{"compound": "K₂ZnH₂Te", "space_group": "Pmmn, #59", "method": "r²SCAN+rVV10", "net magnetization [μB/atom]": 0.00}
{"compound": "Ca₂Y₂Se₅", "space_group": "R3̄m, #166", "method": "r²SCAN+rVV10", "net magnetization [μB/atom]": 0.00}
{"compound": "Ca₁₅Sc(BO₃)(SeO₃)₁₅", "space_group": "P1, #1", "method": "r²SCANh", "average volume per atom [Å^3/atom]": 13.8}
{"compound": "Sc₄Zr₂Cu₈Be₁₂Zn₃", "space_group": "C2/m, #12", "method": "r2SCAN", "formation energy with respect to competing phases [meV per atom]": 28, "density of states at the Fermi level [per eV per atom]": 0.34}
{"compound": "KBaZrSbO₆", "space_group": "P4/mmm, #123", "method": "r2SCAN", "net magnetization [μB/atom]": 0.00}
{"compound": "Ag₈MnIn₇Te₁₂Se₃I", "space_group": "P1, #1", "method": "HSE06", "calculated E_gap [eV]": 1.07}
{"compound": "Hf₄TlC₂Bi₃", "space_group": "Amm2, #38", "method": "r2SCAN", "largest atomic magnetic moment [Bohr magnetons]": 0.28, "saturation magnetisation μ_0M_s [T]": 0.00, "modulus of the electron spin polarization P(EF) [%]": 0.00}
{"compound": "AlSi2C2N", "space_group": "P3m1", "method": "r2SCAN", "G [GPa]": 171, "Young's modulus (Y) [GPa]": 407}
{"compound": "Ti2Te3S", "space_group": "Pm", "method": "r²SCAN+rVV10", "G [GPa]": 19, "Young's modulus (Y) [GPa]": 47}
{"compound": "LiAlB₈", "space_group": "Pmn2₁, #31", "system": "(001) surface plane", "method": "r2SCAN", "surface energy σ [J/m2]": 2.38}
{"compound": "Ca7LaW7SbO32", "space_group": "P-4", "method": "r2SCAN", "net magnetization [μB/atom]": 0.00}
{"compound": "MoCuIn₂₆P₂₆", "space_group": "R3m, #160", "method": "r²SCAN+rVV10", "theoretical density [g/cc]": 4.87, "E_coh per atom [eV per atom]": 3.42}
{"compound": "zirconium disilicide (ZrSi₂)", "space_group": "P6₂22, #180", "method": "r²SCAN+rVV10", "theoretical density [g/cc]": 4.94, "formation energy with respect to competing phases [meV per atom]": 166, "E_coh per atom [eV per atom]": 5.72, "density of states at the Fermi level [per eV per atom]": 0.39, "lab value": "ZrSi2 (Cmcm): density 4.9 g/cm³ (300 K)"}
{"compound": "TiSn2O6", "space_group": "Pbcn", "method": "r²SCAN+rVV10", "G [GPa]": 96, "Young's modulus (Y) [GPa]": 250}
{"compound": "Ac₂MgGeO₆", "space_group": "R3̄, #148", "method": "HSE06", "net magnetization [μB/atom]": 0.00}
{"compound": "Cd₃InSbTe₃", "space_group": "R3m, #160", "system": "V_Cd×, Cd-rich conditions", "method": "r²SCAN+rVV10", "energy of formation [eV]": 2.08}
{"compound": "Zn₃TeS₂", "space_group": "I4̄m2, #119", "method": "HSE06", "average volume per atom [Å^3/atom]": 22.8}
{"compound": "Na₂CaPt₂", "space_group": "I4/mmm, #139", "method": "r2SCAN", "formation energy per atom [eV per atom]": -0.39}
{"compound": "W₁₅Tc", "space_group": "Pm3̄m, #221", "method": "r2SCAN", "formation energy per atom [eV per atom]": 0.02}
{"compound": "TiO2", "space_group": "C2/m", "method": "r2SCAN", "bulk modulus K [GPa]": 98, "lab value": "TiO2 (rutile, P42/mnm): bulk modulus 216 GPa (298 K)"}
{"compound": "BeHgGe2As4", "space_group": "I-4", "method": "r²SCAN+rVV10", "net magnetization [μB/atom]": 0.00}
{"compound": "Sr10Sb2Te7", "space_group": "R-3m", "method": "r²SCAN+rVV10", "average volume per atom [Å^3/atom]": 37.9}
{"compound": "CoOs₃Si₄", "space_group": "Im3̄m, #229", "method": "r2SCAN", "remark": "the magnetic order is undecided", "net magnetization [μB/atom]": 0.11}
{"compound": "BeZnGe₂As₄", "space_group": "I4̄2m, #121", "method": "r²SCAN+rVV10", "net magnetization [μB/atom]": 0.00}
{"compound": "NiPtSi₃", "space_group": "P3̄m1, #164", "method": "r2SCAN", "average volume per atom [Å^3/atom]": 14.3}
{"compound": "ScHf₃C₄", "space_group": "Pm3̄m, #221", "method": "r2SCAN", "net magnetization [μB/atom]": 0.00}
{"compound": "strontium oxide (SrO)", "space_group": "Pm3̄m, #221", "method": "HSE06", "calculated E_gap [eV]": 4.33, "lab value": "SrO (Fm-3m): band gap 5.7 eV"}
{"compound": "LuZn₃As₃", "space_group": "P3̄m1, #164", "method": "r2SCAN", "formation energy per atom [eV per atom]": -0.59}
{"compound": "LiCu₇Mo₃O₁₆(ClO₄)", "space_group": "Pm, #6", "method": "r²SCANh", "theoretical density [g/cc]": 4.36, "formation energy with respect to competing phases [meV per atom]": 73}
{"compound": "KTi₆Ru₆Al₂Bi₂", "space_group": "Pmm2, #25", "method": "r2SCAN", "G [GPa]": 57, "Young's modulus (Y) [GPa]": 137}
{"compound": "MnFeAl₃Si", "space_group": "Amm2, #38", "system": "Hᵢ", "method": "r2SCAN", "remark": "may include the filling of a band", "H–host binding energy for a single guest atom [eV]": -0.87}
{"compound": "CsNbN2", "space_group": "I-42d", "method": "HSE06", "average volume per atom [Å^3/atom]": 21.1}